CrP (I41md), (100) surface, 10.5 Å film
functional: PBEsol+DMFT
largest persistent d-electron local moment in the paramagnet: 3.669 μB
instantaneous d-shell moment (maximum over sites): 3.870 μB

beta-uranium sesquinitride, S on the N site (4-fold site), 1 out of 18
functional: HSE
cell spin magnetic moment: 19 μB
largest local magnetic moment (spin contribution): 1.490 μB

B₈C₄Se₃S (C2)
functional: MACE-MPA-0 (machine-learned potential)
atomic volume: 10 A^3/atom

(10-10)-oriented Sn₂HfMg surface (R-3m), 3.8 Å slab
functional: HSE
remark: doubtful: it includes the strain energy of another functional's geometry
γ_surf: 0.9 J/m2

t-hafnia, vanadium on the Hf site, 1 out of 16
functional: r²SCAN+D3(BJ)-ATM
energy of substitution: 3.9 eV

MoVTe4 (Cm), sheet, 3 layers
functional: LDA
remark: doubtful
electron work function: 5.0 eV

Sc₅SiTe₅ (C2/m)
functional: MACE-MPA-0 (machine-learned potential)
atomic volume: 27 A^3/atom

Cd₂OsC₆N₆ (P-31m), neutral Cd vacancy, 30-atom simulation cell
functional: SCAN+rVV10
cell spin magnetic moment: 1.998 μB
largest local magnetic moment (spin contribution): 0.567 μB

W₃V₂Ti₂ (R-3m)
functional: HSE
DOS within ~0.2 eV of E_F: 0.992 states/eV per atom

SnCdSCl₂ (Cmcm)
functional: LDA
calculated E_gap: 2.3 eV
expt.: SnCdSCl2 (orthorhombic): band gap = 2.87 eV

GaIn₃S₄Te₂ (Cm)
functional: r²SCAN+SOC
DOS within ~0.4 eV of E_F: 0.057 states/eV per atom

ZnCd₆MgSe₈ (I-4m2), neutral H in an interstitial position, 32-atom supercell, referenced to the pure elements
functional: r²SCAN
remark: doubtful
energy of formation: 1.8 eV

BaSrNCl (R3m), (11-20) surface, 11.8 Å film
functional: r²SCAN+D4+SOC
ionization energy: 2.3 eV

PbSnSSe (Pm), sheet, 2 layers
functional: r²SCAN
remark: doubtful
electron affinity: 5.0 eV

Pd₂HfMg (Cmmm)
functional: MACE-MPA-0 (machine-learned potential)
G_VRH: 31.94 GPa
aggregate Young's modulus Y (VRH): 84.26 GPa
C11: 107.5 GPa
C12: 70.60 GPa
C13: 65.53 GPa
C33: 87.49 GPa

Ba3Mg4Zn4 (I-42m), K substituting for Ba, 1 in 9
functional: vdW-DF-C09
DOS within ~0.4 eV of E_F: 0.767 states/eV per atom